First-principles data

r²SCAN+rVV10 gives TlLaW<sub>2</sub>O<sub>8</sub> (space group I-4, no. 82) a crystallographic density D<sub>x</sub> of 7.66 g/cm³ and a cohesion energy of 6.41 eV atom⁻¹.

r2SCAN predicts that Mg<sub>2</sub>AlNbO<sub>6</sub> (space group R3, no. 146) has a bulk modulus K of 194 GPa.

r2SCAN gives Re<sub>4</sub>Os<sub>2</sub>Ir (space group Cmcm, no. 63) an enthalpy of formation of -0.17 eV atom⁻¹.

r2SCAN predicts that LiTiNbO<sub>5</sub> (space group I4/m, no. 87) has a clamped-ion dielectric permittivity ε(∞) of 4.76, a lowest optical phonon frequency of -124 1/cm, a frequency of the highest optical mode at the Γ point (LO–TO splitting included) of 1039 1/cm, a maximum principal-axis Born charge Z* for Nb of 10.15 e and a largest principal refractive index of 2.25.

r2SCAN gives Ba<sub>2</sub>AuSn<sub>16</sub> (space group R-3m, no. 166) a volume of 36.7 Å^3/atom.

r²SCAN with the gap of HSE06, with independent particles gives MgAu<sub>2</sub>O<sub>4</sub> (space group P2<sub>1</sub>/c, no. 14) a k<sub>film</sub>(193 nm) of 1.35 and a film n at 193 nm of 1.71.

r2SCAN predicts that BeSi<sub>4</sub>C<sub>4</sub> (space group R3m, no. 160) has an enthalpy of formation of -0.10 eV atom⁻¹.

r²SCAN+rVV10 predicts that KAg3Sn4Ge3Si3As12 (space group C2) has a crystallographic density D<sub>x</sub> of 5.33 g/cm³, an energy above the lowest-energy combination of other phases of 56 meV per atom and a cohesion energy of 3.46 eV atom⁻¹.

r²SCANh predicts that Sr<sub>2</sub>Si(CN<sub>2</sub>)<sub>4</sub> (space group I-42m, no. 121) has a calculated smallest direct band-gap energy E<sub>g</sub>,dir of 5.37 eV, a calculated band-gap energy (incl. SOC) of 5.15 eV, a crystallographic density D<sub>x</sub> of 2.85 g/cm³ and an energy above the lowest-energy combination of other phases of 102 meV per atom.

PBEsol predicts that the (001) surface plane of Hf<sub>4</sub>Si<sub>3</sub>AsTe<sub>4</sub> (space group P-42m, no. 111) has a γ<sub>surf</sub> of 0.09 J m⁻².

r²SCAN+D4 gives BiAsO<sub>3</sub> (space group P-1, no. 2) a magnetic moment of 0.00 μ_B/atom.

r²SCAN+rVV10 gives Ba<sub>2</sub>SbI (space group R-3m, no. 166) a bulk modulus K of 24 GPa.

r2SCAN gives IrPTe (space group P2<sub>1</sub>3, no. 198) a rigidity modulus of 113 GPa and a Young's modulus E of 278 GPa.

r²SCAN+rVV10 gives Ba<sub>2</sub>HfTe<sub>2</sub>Se<sub>2</sub> (space group Pbam, no. 55) a magnetic moment of 0.00 μ_B/atom.

Boltzmann equation in r²SCAN predicts that Al<sub>2</sub>WO<sub>6</sub> (space group P4<sub>2</sub>/mnm, no. 136) (temperature: 300) has an average lattice thermal conductivity at room temperature (r2SCAN) of 14.1 W m-1 K-1, a 300 K lattice thermal conductivity (LTC) in the lowest-κ direction from r2SCAN Boltzmann transport calculations of 12.96 W m-1 K-1, a max/min LTC anisotropy at room temperature (DFT-r2SCAN + BTE) of 1.13, a mean fractional phonon linewidth at room temperature from r²SCAN Boltzmann transport calculations of 1.43 % and a proportion of κ<sub>L</sub> due to wave-like phonon tunnelling at room temperature (Boltzmann equation, r2SCAN) of 4.15 %.

r²SCAN with independent particles and HSE06's gap, at long wavelengths predicts that MoO<sub>2</sub>Cl<sub>2</sub> (space group Cc, no. 9) has an IPA birefringence Δn(0) in the static limit of 0.269 and a static refractive index in the independent-particle approximation of 2.12.

r2SCAN predicts that Li2MgNiO4 (space group P2/c) has an enthalpy of formation of -1.98 eV atom⁻¹.

r2SCAN gives TiCr<sub>2</sub>SiB<sub>4</sub> (space group Pmmm, no. 47) a crystallographic density D<sub>x</sub> of 5.26 g/cm³, an energy above the lowest-energy combination of other phases of 67 meV per atom, a cohesion energy of 5.69 eV atom⁻¹ and a DOS at E<sub>F</sub> of 0.20 per eV per atom.

Boltzmann transport with scattering in proportion to the density of states (r²SCAN's bands fitted to HSE06's, with spin-orbit coupling) gives ScRhSe<sub>3</sub> (space group R3c, no. 161) (temperature: 600, bands: hse06, doping: 21) a Seebeck coefficient at 600 K and an electron concentration of 10²¹ cm⁻³ with a scattering rate proportional to the density of states of -53 uV/K and a thermopower at 600 K for hole doping of 10²¹ cm⁻³ in the DOS scattering model of -10 uV/K.

r2SCAN predicts that BaMn<sub>2</sub>Sn<sub>2</sub> (space group I4/mmm, no. 139) has a calculated E<sub>gap</sub> of 0.00 eV.

r²SCAN, of the electrons alone, at long wavelengths predicts that TiGeO<sub>4</sub> (space group Pmn2<sub>1</sub>, no. 31) has a birefringence of 0.246 and a RI of 2.319.

r²SCANh gives RbHf<sub>6</sub>(CN<sub>2</sub>)<sub>2</sub>F<sub>21</sub> (space group C2/m, no. 12) an enthalpy of formation of -3.33 eV atom⁻¹.

r²SCAN's bands fitted to HSE06's (with spin-orbit coupling) gives chalcopyrite AgInTe<sub>2</sub> (temperature: 600, bands: hse06, carriers: electrons, doping: 19) an energy gap E<sub>g</sub> of the band structure used, at the HSE06+SOC level of 0.79 eV.

r2SCAN predicts that Y<sub>4</sub>Ga<sub>2</sub>N (space group I4/mmm, no. 139) has a r2SCAN resistivity of a square wire of width 8 nm at room temperature, including any spin-orbit correction of 104.3 μΩ·cm, an electron transport relaxation time τ<sub>tr</sub> at room temperature (Drude model, r2SCAN, incl. any SOC correction) of 12.7 fs, a Ziman resistivity ρ<sub>e</sub>-ph at T = 77 K (r²SCAN plus SOC correction, if any) of 15.16 μΩ·cm, a plasma frequency ω<sub>p</sub> (r²SCAN, with any spin-orbit correction) of 2.23 eV, a temperature coefficient of the phonon-limited resistivity at room temperature (r2SCAN, with any spin-orbit correction) of 0.351 % per K and a maximum-to-minimum directional resistivity ratio of 1.59.

r2SCAN predicts that the (210) surface of Fe3Rh (space group Fm-3m) has a γ<sub>surf</sub> of 2.55 J m⁻².

harmonic phonons (r²SCAN+U, with PBEsol+U's Born charges) gives Li2CrO3 (space group Fddd) a r2SCAN+U frequency of the lowest zone-center optical mode (imaginary reported as negative) of 94 1/cm, an average phonon frequency (r2SCAN+U) of 404 1/cm, an E<sub>ZPE</sub> (r²SCAN+U) of 75.1 meV per atom and a maximum phonon frequency (r2SCAN+U) of 747 1/cm.

Boltzmann equation in r²SCAN gives Ca6ZrO8 (space group Fm-3m) a proportion of the phonon thermal conductivity due to interband tunnelling at room temperature in r2SCAN of 6.00 %, a max/min LTC anisotropy at room temperature (DFT-r2SCAN + BTE) of 1.00, a 300 K lattice thermal conductivity (LTC) in the lowest-κ direction from r2SCAN Boltzmann transport calculations of 7.47 W m-1 K-1, a mean relative phonon linewidth at room temperature (r2SCAN) of 1.9 % and an average lattice thermal conductivity at room temperature from the Boltzmann transport equation with r2SCAN of 7.47 W m-1 K-1.

r2SCAN predicts that NaCu<sub>2</sub>Ga<sub>8</sub> (space group I4/mmm, no. 139) has a crystallographic density D<sub>x</sub> of 6.14 g/cm³, an energy above the lowest-energy combination of other phases of 10 meV per atom, a cohesion energy of 3.00 eV atom⁻¹ and a DOS at E<sub>F</sub> of 0.25 per eV per atom.

r2SCAN predicts that MgRu (space group P4/mmm) has a bulk modulus K of 118 GPa.

r²SCAN with independent particles and r²SCAN's gap, at long wavelengths predicts that LiCaLuMg<sub>13</sub>Se<sub>15</sub>S (space group R3m, no. 160) (gap: own, wavelength: 850, thickness: 500) has a static refractive index in the independent-particle approximation of 2.45 and an IPA birefringence Δn(0) in the static limit of 0.028.

r2SCAN predicts that Mg<sub>3</sub>SnN (space group Pm-3m, no. 221) has a magnetic moment of 0.00 μ_B/atom.

HSE06 gives Na<sub>2</sub>Cd<sub>3</sub>SnO<sub>6</sub> (space group Fddd, no. 70) a magnetic moment of 0.00 μ_B/atom.